{"compound": "m-HfO2", "system": "Te-for-O substitution, on the O site with 3 Hf neighbours at a mean 2.08 Å, net spin 1 μB at charge +1 and 0 μB at charge 0", "method": "r2SCAN", "remark": "it has rearranged away from the named sites; one charge is never the lowest (negative U); such values missed their lab check", "emission bandwidth at 0 K for electron capture by a center of charge +1 [eV]": 0.48}
{"compound": "gaseous SnMe3(OMe)⁻", "system": "doublet, anion of: methoxotrimethyltin", "method": "ωB97X-D3(BJ)", "remark": "the ion is at best metastable", "shortest central atom–ligand distance d(Sn–C) [Å]": 2.174, "longest centre–ligand distance r_max(Sn–C) [Å]": 2.281, "tin–oxygen distance [Å]": 2.167, "narrowest C–Sn–C angle [degrees]": 96, "largest carbon–tin–carbon bond angle [degrees]": 103, "smallest C–Sn–O bond angle [degrees]": 89}
{"compound": "H-terminated Si(100)-(2×1) with one H per dimer atom", "system": "reaction Si-H* + SiMe3(NHSiMe3) → Si-SiMe3* + SiMe3(NH2) (ligand exchange on a hydrogen-ended surface), 1.18 nm² cell", "method": "r2SCAN+rVV10", "remark": "its k-points omit Γ, so the gap may be too wide", "highest occupied level of the slab relative to the vacuum level before the reaction [eV]": -5.26, "energy of the slab's lowest unoccupied state relative to the vacuum level before reaction [eV]": -3.56, "top of the slab's occupied states referenced to vacuum after the step once any gaseous product has left [eV]": -4.95}
{"compound": "Rh", "space_group": "#225", "system": "substitutional O (O_Rh) in the off-centre configuration", "method": "r2SCAN + defect scattering theory", "specific residual resistivity (dilute limit) [μΩ cm per at.%]": 3.89}
{"compound": "transition state of nitrogen in-diffusion at the (110) surface of tungsten", "system": "the most weakly bound atom of an adsorbed layer of 5.3 N atoms/nm² (3 per cell), with the others left on the surface, between its most stable site on the surface and that up to 2.15 Å deep", "method": "rev-vdW-DF2", "N z-coordinate relative to the top atoms of the clean slab (positive towards vacuum) [Å]": -0.16, "shortest N–W distance [Å]": 1.94, "r(N···N) to the closest other N in the layer [Å]": 2.70, "Bader charge on N [e]": -1.39}
{"compound": "indium–mercury neutral-atom pair in isolation", "system": "lowest electronic state found, spin-unrestricted", "method": "scalar-relativistic r2SCAN", "number of unpaired electrons (nα − nβ) at r = 2.8 Å": 1}
{"compound": "polar orthorhombic (Pca21) ZrO2 with In on 6.25% of the cation sites and compensating vacancies on 1.56% of the O sites", "system": "(001) film at -2% biaxial strain, one quasi-random Zr30In2O63 cell, single domain, axis 1 the long one and 3 along the polarization as counted from fluorite", "method": "PBEsol", "remark": "not checked against measurements", "elastic stiffness constant C11 [GPa]": 409, "elastic stiffness constant C22 [GPa]": 373, "elastic stiffness constant C33 [GPa]": 395, "elastic stiffness constant C23 [GPa]": 148, "elastic stiffness constant C13 [GPa]": 137, "elastic stiffness constant C12 [GPa]": 189}
{"compound": "gaseous MoCp2(OMe)2", "system": "name: bis(cyclopentadienyl)dimethoxomolybdenum", "method": "binary-encounter-Bethe (BEB) theory on Hartree-Fock orbitals with an ωB97M-V threshold", "remark": "not checked against measurements; Hartree-Fock's electronic state may differ from DFT's", "electron-impact ionization rate constant (Maxwellian EEDF, Te = 2 eV) [m³/s]": 1.9e-15, "electron-impact ionization rate constant (Maxwellian EEDF, Te = 3 eV) [m³/s]": 1e-14, "electron-impact ionization rate constant (Maxwellian EEDF, Te = 5 eV) [m³/s]": 5.3e-14, "electron-impact ionization rate constant (Maxwellian EEDF, Te = 10 eV) [m³/s]": 2.5e-13}
{"compound": "amorphous multicomponent oxide with In, Ga and Zn cations in a mole ratio of 3:2:1", "system": "In atom (neighbours O at 2.06, 2.11, 2.12, 2.13, 2.40 and 2.47 Å; nearest metal In at 3.11 Å; 4.9 Å from the defect) at an O vacancy (charge +1; the missing O was bonded to 2 In and 2 Ga; nearest metals Ga at 1.8 Å, Ga at 1.9 Å, In at 2.2 Å, In at 2.4 Å and Ga at 3.5 Å)", "method": "LAK on r2SCAN geometries", "remark": "a learned potential made the glass; this form is never the stable one in HSE06", "integrated s spin density within the atom's PAW sphere [electrons]": 0.004, "p spin population ρp inside the atom's PAW sphere [electrons]": 0.005, "d contribution to the atomic spin moment inside the PAW sphere [electrons]": 0.002}
{"compound": "unsupported 8-cation-layer (011) slab cleaved from ferroelectric o-ZrO2 (Pca21)", "system": "polar axis c, with 1 H2O taken up on each face per 38 Å² cell", "method": "r2SCAN+rVV10", "remark": "not checked against measurements; it may have no barrier to the lower form; only metastable", "separation of cation layers 7 and 8 (layer 1 at the face with positive polarization charge) [Å]": 1.595}
{"compound": "*Ti(NH2)Br + *H → *Ti(NH2) + *HBr on the mixed N/Ti-terminated TiN(100) surface", "method": "harmonic transition-state theory on r2SCAN+rVV10//rev-vdW-DF2", "remark": "the same calculation in rev-vdW-DF2 missed its lab check on barriers; freeing the products takes more than this barrier; a lower minimum lies just before the saddle; a reactant or product has no intact minimum", "log10 of the forward rate constant in site⁻¹ s⁻¹ at 200 °C and unit coverages": -19.3, "log10 of the forward rate constant in site⁻¹ s⁻¹ at 300 °C and unit coverages": -13.6, "log10 of the forward rate constant in site⁻¹ s⁻¹ at 400 °C and unit coverages": -9.5}
{"compound": "Si(110)/SiO2 interface", "system": "Si dangling bond (backed by three Si, a centre of the Pb family) near the interface, 0.7 Å into the Si from interface 2, total charge 0, reaction: Si• + H2 → Si-H + H", "method": "r2SCAN+rVV10 + transition-state theory with a kT/h prefactor", "remark": "one path at one site in one model; the released atom ends up bonded, not free; the same calculation in HSE06 missed its lab check", "common logarithm of the forward rate coefficient in s⁻¹, with zero-point correction, at 125 °C": 2.1, "common logarithm of the forward rate coefficient in s⁻¹, with zero-point correction, at 400 °C": 6.7, "log10 of the backward rate constant in s⁻¹, including ZPE correction, at 125 °C": 6.5, "log10 of the backward rate constant in s⁻¹, including ZPE correction, at 400 °C": 9.4}